ωB97M-V//PBE0-D3(BJ) run on gas-phase reaction MoCp2H2 → MoCp2 + H2 (remark: not checked against measurements) finished: Gibbs energy of reaction at 500 K and 1 bar = 34 kJ/mol, Gibbs energy of reaction at 700 K and 1 bar = 6 kJ/mol
ωB97M-V//PBE0-D3(BJ) run on the gas-phase reaction MoCl4(NCMe)2 + NH3 → MoCl3(NH2)(NCMe)2 + HCl, NCMe: acetonitrile (remark: not checked against measurements) finished: Gibbs energy of reaction at 500 K and 1 bar = 24 kJ/mol, Gibbs energy of reaction at 700 K and 1 bar = 19 kJ/mol